First-principles data

crystal & symmetry & system & functional & remark & result \\
\hline
SnTiZrHfS$_8$ & P2/m & - & DFT-LDA & doubtful: it includes the strain energy of another functional's geometry & heat of formation -1.29 eV/atom \\
BF2 & P42/mnm & - & r²SCAN+rVV10 & - & calculated E$_g$ 0.00 eV \\
C18H10Cl2O2S2 & P-1 & +1.5% uniaxial strain along [100], other dimensions held & rVV10 & - & energy relative to the unstrained structure 0.178 meV per atom; uniaxial stress (tension positive) 0.272 GPa \\
Si$_3$Bi$_4$ & P$\bar{4}$3m & - & DFT (PBEsol) & without LO-TO splitting & highest optical phonon frequency at Γ 325 cm⁻¹ \\